Simulation summary

We ran r²SCAN+rVV10 on SiH3(NiPr2) adsorption on Ge(100)-2×1 with a single Cl on each atom of every dimer (0.78 intact molecules per nm²) (remark: at best metastable, as a reacted form is lower in r2SCAN+rVV10) and found that its shortest nonbonded distance from Si of the adsorbed species to Cl of the substrate surface is 3.49 angstrom, its largest Si-H bond length change upon adsorption is -0.013 angstrom and its largest Si-N bond length change upon adsorption is 0.011 angstrom.

When SiH4 adsorption on Si(100)-2×1 with a single Cl on each atom of every dimer (0.85 intact molecules per nm²) is calculated with r²SCAN+rVV10, the shortest nonbonded distance from Si of the adsorbed species to Cl of the substrate surface is 3.67 angstrom and the largest Si-H bond length change upon adsorption is 0.001 angstrom.